Computed values

Q: What does r²SCAN+rVV10 shifted to the HSE06 gap give for C32H32ClN4O4Ru2 in I-4?
A: The refractive index perpendicular to the c axis at 589 nm is 1.93 and the index of refraction along c at a wavelength of 589 nm is 2.18.